Within r²SCAN+rVV10, Ra(OH)At·4H2O (P-1) is found to have an E_exf of 29.4 meV/Å^2, an energy per atom required to isolate a layer from the bulk of 46 meV atom⁻¹ and a rigid-layer exfoliation energy of 50.1 meV/Å^2. the (100) Ca3Al2TiO8 surface (#4) (terminated by half a plane of O over 2 O) was studied in r²SCAN, where its displacement of surface oxygen atoms away from the middle of the slab equals -0.35 Å.